Calculated properties

| Formula | Space group | Method | Result |
|---|---|---|---|
| BZT (barium zinc tantalum oxide) | - | r2SCAN meta-GGA | E_form -3.11 eV/atom |
| Mg2Fe3GeSi2N8 | P1 | r2SCAN+DMFT at 600 K with a fixed double counting, paramagnetic, with an assumed rate for phonons | dc resistivity ρ at T = 600 K (DMFT) 5261 μΩ cm |